- TaNbP2 (space group P-6m2): DFT-PBE density of states N(E) averaged over approximately E_F ± 0.4 eV 0.237 states/eV per atom
- trigonal Al3 Ga1 N3 P1 (space group P3m1): BLYP density of states N(E) averaged over approximately E_F ± 0.4 eV 0.060 states/eV per atom